Computed values

| compound | space group | case | functional | result |
|---|---|---|---|---|
| LaZn3O4 | P-43m | - | PBE | average DOS within approximately ±0.4 eV of the Fermi level 0.131 states/eV per atom; highest phonon frequency at q = 0 for the cell used in the calculation 519.8 cm^-1; mixing energy relative to ZnO and LaO in the F-43m structure -12.51 meV atom⁻¹ |
| monoclinic Ge9SnSi2 | #8 | - | r2SCAN | ΔHf 0.05 eV/atom |
| Sb2SeTe2 | Cm | - | rev-vdW-DF2 | a-axis length 20.03 angstrom; b lattice parameter 4.231 angstrom; cell length c 7.323 angstrom; β (conventional cell) 97.29 ° |
| Si2N2O | Cmc21 | F substituting for O, 1 in 6 | LDA | calculated width of the largest electronic gap close to EF 3.818 eV; calculated energy gap between occupied and unoccupied states 0.000 eV |
| cubic AlN(110) surface | #216 | thickness t = 14.0 Å | MEAM (force field) | γ_surf 1.80 J/m² |
| BaAg5 | P6/mmm | neutral Ag vacancy (8-fold site), 36-atom cell, Ag-rich | PBEsol | E_form 0.85 eV |
| rhombohedral Fe8SnGeSi6 | #146 | - | PBE | density 6.906 g cm⁻³; mean nearest-neighbor separation 2.337 angstrom; a-axis length 6.442 angstrom; cell length c 16.19 angstrom; mean Ge–neighbor distance (13 nearest neighbors) 2.627 angstrom; mean Sn–neighbor distance (13 nearest neighbors) 2.707 angstrom |
| LiBaBi | P-62m | (10-10) surface, 14.5 Å film | PBE | E_vac − E_CBM 2.16 eV |
| GaSb | - | slab model of the (100) surface, ca. 11 Å thick, outermost antimony exchanged for phosphorus | rev-vdW-DF2 | mean nearest-neighbor separation 2.631 angstrom; thickness t measured between outermost atomic centres 7.554 angstrom; shortest interatomic distance between a substituted site and the remainder of the film 2.468 angstrom |
| C54 TiSi2 | Fddd | (001) surface, 6.4 Å film | PBEsol | γ_surf 2.15 J/m² |
| BaSrHfZrO6 | C2/c | - | r2SCAN | ΔHf -3.69 eV/atom |
| trigonal Ga2NAs(11-20) surface | #156 | thickness t = 7.3 Å | PET-OMat-S (machine-learned potential) | γ_surf 0.02 J/m² |